Simulation summary

| crystal | system | method | remark | result |
|---|---|---|---|---|
| amorphous HfO2 with 6.7 OH/nm² | reaction [C5H7O2]* + HfCl4 → Cl* + [C5H7O2]HfCl3* at a full inhibitor layer of acetylacetone (enol) (bound by Hacac + OH* → C5H7O2* + H2O; 3.3 per nm²), lateral cell area 1.19 nm², under 10 Pa of gas | transition-state theory on r2SCAN+rVV10 | not checked against measurements; from a constrained structure, not a true saddle; in the adsorbed product the ligand only bridges to the surface; one patch of a glass that a learned potential made; the top may be a constrained point on the way into the layer; with estimated vibrations | log10 of the reverse rate constant in s⁻¹ (250 °C) 0.3 |
| calcium- and silicon-codoped wurtzite AlN, with 8.33% and 8.33% of cation sites occupied, respectively | (0001)-oriented film at +2% epitaxial strain, biaxial, one Al40Ca4Si4N48 special quasirandom structure, uniform switching through the hexagonal layered (h-BN-type) phase | r2SCAN+rVV10 | - | mean travel of the anions relative to the cations 1.118 Å; effective charge of an anion over its travel -3.04 e |
| GaN(0001), with three Cl for every four top Ga atoms | etch step *GaCl + HCl(g) → *GaCl-Cl + H (on 1 N) (HCl splitting its H-Cl bond), site with one N atom initially bonded to four Ga atoms (1.93, 1.94, 1.95, 1.98 Å), 1.05 nm² surface cell | rev-vdW-DF2//r2SCAN+rVV10 | not checked against measurements; a higher saddle may lie on the way; a lower path may exist; the polar slab has an unscreened field; the saddle covers only a later part of the step | activation barrier (from the adsorbed state) 2.13 eV; transition-state energy (relative to the separated reactants) 1.95 eV; overall barrier (largest rise from any state to a later one) 2.13 eV |
| Si | H in an interstitial position neighboring C in an interstitial position, charge 0, C1 symmetry, local vibrational mode: the 2nd highest of 7, a bend or wag of H across its bond to C | HSE06 at r2SCAN's lattice | - | harmonic wavenumber (64-site cell, one k-point) 1099 cm-1 |